Calculated properties

Compound & Space group & System & Theory & Flat-lens zone efficiency at λ = 532 nm [%] \\
\hline
bismuth scandium oxide BiScO₃ & R3c, No. 161 & - & Meep, on r2SCAN with the gap of HSE06 & 50.4 \\
YTiSbO₆ & P312, No. 149 & - & Meep, on r2SCAN with the gap of HSE06 & 27.9 \\
lead zirconium oxide PbZrO₄ & I4₁/a, No. 88 & - & Meep, on r2SCAN with the gap of HSE06 & 57 \\
strontium lanthanum oxide Sr₂La₂O₅ & Cmce, No. 64 & - & Meep, on r2SCAN+rVV10 with the gap of HSE06 & 28 \\
Rb₂Hg(TeO₃)₂ & R3̄m, No. 166 & - & Meep, on r2SCAN with the gap of HSE06 & 21.1 \\
ordered In₀.₂₅Ga₀.₇₅N & P4̄3m, No. 215 & - & Meep, on r2SCAN with the gap of HSE06 & 36.4 \\
α-Li₃BN₂ & - & - & Meep, on r2SCAN with the gap of HSE06 & 23.8 \\
Mg₂Te₃O₈ & C2/c, No. 15 & - & Meep, on r2SCAN with the gap of HSE06 & 24 \\
AgMg2GaSe4 & I-42m & - & Meep, on r2SCAN with the gap of HSE06 & 62.2 \\
bismuth oxide Bi₂O₃ & Pccn, No. 56 & - & Meep, on r2SCAN with the gap of HSE06 & 43.1 \\
Zn₂GeO₄ & R3̄, No. 148 & - & Meep, on r2SCAN with the gap of HSE06 & 15.4 \\
calcium bismuth oxide CaBi₄O₉ & P2/c, No. 13 & - & Meep, on r2SCAN with the gap of HSE06 & 61.6 \\
barium hafnium titanium oxide Ba₂HfTiO₆ & P4mm, No. 99 & gap: HSE06, wavelength: 532, pitch: 239, height: 266 & Meep, on r2SCAN with the gap of HSE06 & 35 \\